{"formula": "Cs2ZnOs(CN)6", "sg": "Fm-3m", "xc": "HSE06", "ion-clamped dielectric constant": 2.92, "refr. index": 1.71, "birefringence magnitude": 0.000, "below-gap reflectance": 0.068, "electronic polarizability [Å³ per formula unit]": 27.9}
{"formula": "calcium sulfite hemihydrate (Ca2(SO3)2·H2O)", "xc": "r²SCAN", "ion-clamped dielectric constant": 2.68, "ε_ion": 4.36, "refr. index": 1.64, "birefringence magnitude": 0.036, "below-gap reflectance": 0.058, "electronic polarizability [Å³ per formula unit]": 14.5}